CuAuGa₂Te₄ (I4̄, no. 82), temperature: 300 by Boltzmann equation in PET-MAD, on a structure that the potential relaxed and DFT didn't → relative coherence contribution to the lattice thermal conductivity at 300 K (BTE, machine-learned potential) 16.47 %, four-phonon scattering fraction for heat-carrying phonons at 300 K (BTE, MLIP) 26.3 %, MFP below which phonons contribute 50% of κ_lat at 300 K (ML potential, BTE) 6.6 nm, κph(300 K) along a from Boltzmann transport with a machine-learned force field 0.71 W/m·K, MLIP-based phonon thermal conductivity in the b direction at 300 K from Boltzmann transport theory 0.71 W/m·K, phonon thermal conductivity along the c axis at 300 K from the BTE with an ML potential 0.60 W/m·K
CaMgZn2O4 (Pmn21) by r2SCAN, for one domain at 0 K → absolute c-axis piezoelectric strain coefficient d33 24.5 pC/N
anatase TiO2 (I41/amd) by r2SCANh → electronic part of the relative permittivity (εel) 5.55, lowest Γ-point optical vibrational wavenumber 142 cm^-1, highest Γ-point phonon frequency including LO–TO splitting 882 cm^-1; vs experiment: electronic permittivity 6.25 (anatase, single crystal, from square of refractive index)
ZrTaAsS(0001) slab (P3m1, no. 156) by r2SCAN+rVV10 → surface energy per unit area 2.11 J m-2
Pt2HfO6 (Pmn21) by Boltzmann equation in r2SCAN → off-diagonal share of the lattice thermal conductivity at 300 K from r2SCAN Boltzmann transport 1.30 %, κL anisotropy (max/min) at 300 K from the r²SCAN phonon BTE 2.65, r2SCAN BTE phonon thermal conductivity κph in the direction of poorest heat conduction at 300 K 17.16 W/m·K, mean phonon Γ/ω at 300 K (r2SCAN BTE) 0.79 %, orientation-averaged phonon thermal conductivity at 300 K from r²SCAN Boltzmann transport calculations 27.99 W/m·K
Zn₂PdV₂O₈ (P1̄, no. 2), temperature: 300 by Boltzmann equation in PET-MAD, on a structure that the potential relaxed and DFT didn't → isotropic average of the lattice thermal conductivity κl at 300 K from MLP-based BTE calculations 5.64 W/m·K, largest eigenvalue of the κl tensor at 300 K (MLIP + BTE) 7.53 W/m·K, lattice thermal conductivity along the least conductive direction at 300 K (BTE, machine-learned potential) 3.65 W/m·K, κph anisotropy ratio (max/min, 300 K, MLFF + BTE) 2.06, orientation-averaged phonon thermal conductivity at 300 K excluding phonon-isotope scattering (BTE with MLIP force constants) 5.69 W/m·K, avg. phonon linewidth/frequency (300 K, BTE, ML potential) 2.27 %
NaBiSiS₄ (P4/nnc, no. 126) by DFT (r2SCAN) → average volume per atom 27.3 Å³/atom
PoSe₃ (P2₁/m, no. 11) by optB86b-vdW → formation enthalpy 0.08 eV per atom